First-principles data

compound & space group & case & theory & remark & result \\
\hline
amorphous indium gallium oxide with an atomic In:Ga ratio of 3:1 & - & O atom (neighbours Ga at 1.87 Å (which has 5 O), Ga at 1.92 Å (4 O), In at 2.33 Å (6 O), In at 2.45 Å (6 O); 1.84 Å from the defect) at an O vacancy (charge +2; the missing O was bonded to 3 In and 1 Ga; nearest metals In at 2.1 Å, Ga at 2.4 Å, In at 2.5 Å, In at 2.7 Å and Ga at 3.3 Å), smeared by 1 eV, energy axis anchored to the peak position measured for ZnO & r²SCAN with a full core hole & such values missed their lab check; a learned potential made the glass & O K-edge onset energy (σ = 0.25 Mb) 532.04 eV; centroid energy of the O K-edge absorption spectrum between 528 and 548 eV 538.76 eV; location of the 1st of 3 maxima in the O K-edge absorption cross-section 533.9 eV; absorption peak position E$_{peak}$ at the O K edge (peak 2 of 3) 539.1 eV; O K-edge absorption peak energy (3rd of 3 peaks) 542.3 eV \\
alpha-aluminium oxide & R-3c, No. 167 & Y$_\text{Al}$–Y$_\text{Al}$ center, charge -1, spin 1/2, about C1 symmetry, nucleus: O with 2 Al at 1.79 to 1.94 Å and 2 Y at 2.08 to 2.18 Å, 2.08 Å from the atom with the most spin & PBEsol on HSE06 geometries & - & isotropic hyperfine parameter a for ¹⁷O -1.77 MHz; A$_{dip}$(¹⁷O) (A∥ = A$_{iso}$ + 2A_dip) -2.78 MHz; electric quadrupole interaction constant eQV_zz/h of O-17 -4.08 MHz; local spin population from Voronoi analysis 0.054 electrons \\
HCOOH* → COOH* + H* on Rh(111) already carrying 3.0 × 10¹⁴ PF$_{3}$/cm² & - & surface cell area 1.01 nm² & harmonic transition-state theory on rev-vdW-DF2 & this method missed its lab check on clean surfaces' barriers; any barrier to entering the layer is left out & base-10 logarithm of the reaction probability per incident gas molecule at 300 °C, if not blocked by the layer -0.6 \\
C on O's site with added H near the interface of amorphous Al2O3 on amorphous InGaZnO4 & - & 1.2 Å into the amorphous InGaZnO4 from interface 1 & r2SCAN meta-GGA & one site in one model; includes a wider rearrangement of the stack; an unsure charge correction; its depth differs with its charge; the passivant doesn't stay bonded at the defect; not checked against measurements & binding energy E$_{b}$ referenced to an isolated H atom, positive for a bound state, with the defect charge unchanged at +6 1.77 eV; detachment energy of hydrogen as a free atom when the Fermi level lies at the valence band edge of amorphous InGaZnO$_{4}$ 4.12 eV; E$_{bind}$ of H (isolated-atom reference, positive = stable against loss of the atom), E$_{F}$ at mid-gap of amorphous InGaZnO$_{4}$ 3.36 eV; dissociation energy for release of a free H atom, E$_{F}$ = E$_{CBM}$ of a-InGaZnO$_{4}$ 3.32 eV \\
polar orthorhombic (Pca21) HfO2 with Ca on 6.25% of the cation sites and compensating vacancies on 3.12% of the O sites & - & (001) film at -2% biaxial strain, one quasi-random Hf30Ca2O62 cell, uniform polarization reversal with oxygen crossing the cation planes, through Pbcm & r²SCAN+rVV10 & - & mean anion–cation relative displacement 0.689 Å; anion effective charge Z$_{eff}$ averaged over its displacement -1.95 e \\
α-cristobalite SiO2(101) with 4.9 single silanols per nm² & - & reaction O-Si(OH)(OEt)2* + H2O → O-Si(OH)2(OEt)* + EtOH (co-reactant's ligand exchange; following O-H* + Si(OEt)4 → O-Si(OEt)3* + EtOH and then O-Si(OEt)3* + H2O → O-Si(OH)(OEt)2* + EtOH; the grafted Si is bonded to one O of the surface), 1.63 nm² cell & HSE06-D3(BJ)//r²SCAN+rVV10 & r2SCAN+rVV10 missed its lab check on barriers; a higher saddle may lie on the way & transition-state energy above the adsorbed reactants 1.35 eV; ΔE$_{TS}$ (vs. separated reactants) 0.60 eV; reverse activation barrier E$_{a}$,r with respect to the adsorbed products 1.30 eV \\
reaction Ir(cod)(Cp)* → Ir(Cp)* + cod* on Ir(111) precovered with 1.2 (Cp) per nm² & - & 1.61 nm² cell, cod: 1,5-cyclooctadiene & harmonic transition-state theory on optB88-vdW//rev-vdW-DF2 & the same calculation in rev-vdW-DF2 missed its lab check on clean surfaces' barriers; a stray imaginary mode, so a lower structure may lie near; DFT didn't follow the whole path; may be too fast, as any rise to the separated fragments isn't counted & log10 of the forward rate constant in s⁻¹ at 200 °C -8.3; log10 of the forward rate constant in s⁻¹ at 300 °C -4.4; log10 of the forward rate constant in s⁻¹ at 400 °C -1.7; base-10 logarithm of the reaction probability per incident gas molecule at 300 °C, if not blocked by the layer -11.3 \\
germanium-I & - & Ga$_\text{Ge}$–H$_\text{i}$ center, energetically preferred configuration in each charge state & DD-r²SCAN & - & V$_{rel}$ (q = 0) 11.0 Å3; strain derivative of the formation energy in charge state 0 under tensile biaxial strain in the (001) plane -66 meV/%; strain sensitivity of the defect formation energy under [110] uniaxial tensile stress, signed minimum over orientations (q = 0) -42 meV/%; dE_f/dε for uniaxial stress ∥ [110] (ε > 0 in tension, q = 0, max. over orientations) -22 meV/% \\
polar orthorhombic (Pca21) ZrO2 with Y on 6.25% of the cation sites and Cl on 3.12% of the anion sites & - & stress-free, one quasi-random Zr30Y2O62Cl2 cell, uniform polarization reversal with oxygen crossing the cation planes, through Pbcm & DFT-LDA & the same calculation in r2SCAN+rVV10 missed its lab check; real films switch at far lower fields & intrinsic switching field from the maximum slope of the energy path, forward 12.9 MV/cm; E$_{c}$ (intrinsic, max. path slope, backward) 12.7 MV/cm \\
OSG (SiCOH) with one methyl group per three Si atoms (modeled as Si$_{30}$C$_{10}$O$_{55}$H$_{30}$) & - & reaction Si-O + HBr → Si-Br + H-O of one molecule with one Si-O bond, one representative site, d(Si–O) = 1.63 Å, ∠Si–O–Si = 144°, attacked Si bound to 3 O + 1 C, leaving O to 2 Si & rev-vdW-DF2 on r²SCAN+rVV10 geometries & the same calculation in r2SCAN+rVV10 missed its lab check on reaction energies; the glass is a bond-switching model; the attacked bond doesn't fully break & E(product) − E(empty glass) − E(free molecule) 1.12 eV \\
a Si dangling bond (backed by three O) with added F near the interface of SiO2 on Si0.5Ge0.5(001) strained to Si & - & 3.2 Å into the amorphous SiO2 from interface 2 & r2SCAN meta-GGA & one site in one model; shallow levels aren't counted; a lower structure may be missing & sole stable charge state within the Si$_{0.5}$Ge$_{0.5}$ band gap 0.00 e \\
indium(III) phosphide (InP) & F-43m, No. 216 & substitutional As on the In site at the P-core 30° Shockley partial, Burgers vector 1/6⟨112⟩, line along ⟨110⟩, glide plane (111), core structure: glide set, with its core atoms paired along the line, one defect per 16.7 Å of line & HSE06 on r²SCAN geometries & not checked against measurements & lowest-formation-energy charge state in the dislocation core, E$_{F}$ at midgap 0.00 e; lowest-formation-energy charge state in the bulk crystal, E$_{F}$ at midgap 1 e; charge transition level ε(+2/+1) in the bulk, relative to the VBM 0.63 eV; charge transition level ε(+1/0) in the bulk, relative to the VBM 0.91 eV \\